PBEsol run on MoWO₅ (space group Amm2, orthorhombic) finished: near-Fermi-level density of states (DOS, window half-width ≈ 0.2 eV) = 0.326 states/eV per atom
r2SCAN run on Cr₂FeRuN (space group P4/mmm, tetragonal), pressurized to 4.5 GPa finished: near-Fermi-level density of states (DOS, window half-width ≈ 0.2 eV) = 1.107 states/eV per atom
LDA (VWN) run on rock-salt titanium nitride finished: near-Fermi-level density of states (DOS, window half-width ≈ 0.2 eV) = 0.405 states/eV per atom, mean Fermi velocity ⟨v_F⟩ = 7.283 10⁵ m/s
WC run on Cs₂BaZrS₄ (space group P3̄m1, trigonal) finished: near-Fermi-level density of states (DOS, window half-width ≈ 0.2 eV) = 1.027 states/eV per atom
r2SCAN+rVV10 run on ZrTaSiGe (space group Pmm2) finished: near-Fermi-level density of states (DOS, window half-width ≈ 0.2 eV) = 0.368 states/eV per atom
r2SCAN run on Hf₂Rh (space group I4/mcm, tetragonal), +2% biaxial strain in (100), no Poisson relaxation finished: near-Fermi-level density of states (DOS, window half-width ≈ 0.2 eV) = 1.040 states/eV per atom, total energy per atom referenced to zero strain = 13.00 meV/atom, ⟨σ_∥⟩ (tension positive) = 5.492 GPa
PBEsol run on β-brass (ZnCu) (space group Pm-3m) finished: near-Fermi-level density of states (DOS, window half-width ≈ 0.2 eV) = 0.244 states/eV per atom, mean Fermi velocity ⟨v_F⟩ = 12.87 10⁵ m/s
PBE+D3(BJ) run on In₂Ga₂N₃As (space group P3m1, trigonal) (remark: doubtful: the k-mesh, or the interpolation on it, may be too coarse) finished: near-Fermi-level density of states (DOS, window half-width ≈ 0.2 eV) = 0.206 states/eV per atom
vdW-DF-C09 run on NiAgCu (space group I4mm, tetragonal), pressurized to 3 GPa finished: near-Fermi-level density of states (DOS, window half-width ≈ 0.2 eV) = 0.639 states/eV per atom, mean Fermi velocity ⟨v_F⟩ = 4.311 10⁵ m/s
optB86b-vdW run on CoPt₂Al (space group P3m1, trigonal), pressurized to 10 GPa finished: near-Fermi-level density of states (DOS, window half-width ≈ 0.2 eV) = 0.967 states/eV per atom, mean Fermi velocity ⟨v_F⟩ = 3.124 10⁵ m/s, degree of spin polarisation around E_F = -41.01 %, maximum local spin moment = 1.060 μB
r2SCAN+SOC run on cubic perovskite barium iridate finished: near-Fermi-level density of states (DOS, window half-width ≈ 0.2 eV) = 0.586 states/eV per atom
RPBE run on BaGa₂B₂ (space group I4/mmm, tetragonal) finished: near-Fermi-level density of states (DOS, window half-width ≈ 0.2 eV) = 0.447 states/eV per atom